Simulation summary

RPBE on r²SCAN geometries gives Cr migration by the vacancy mechanism in TiSi in Pnma (on Ti's site, paired with a vacancy of Ti, axes b < c < a) a magnetic moment of Cr in the lowest-energy state of 1.79 μB.
PBEsol on r²SCAN geometries gives Cr on Ni's site in NiSi in Pnma a Cr magnetic moment of 0.49 μB.